DFT-r2SCAN run on NiAs-type VP [P63/mmc], (10-10) surface, 8.0 Å film finished: WF = 4.84 eV
DFT-r2SCAN run on B2 MgLa [Pm-3m], (110) surface, 8.4 Å film finished: WF = 3.27 eV